Al (Fm-3m, no. 225), substitutional Pt solute on the Al site at a coherent (111) twin boundary, relative to its site in the bulk / PBEsol on rescaled r²SCAN geometries (VASP) (remark: not checked against measurements) / relative energy of the site with local hexagonal stacking at a distance of 0.0 Å from the middle of the fault 0.000 eV / site energy at 2.3 Å from the fault center (cubic stacking) 0.111 eV / site energy at 4.6 Å from the fault center (cubic stacking) -0.029 eV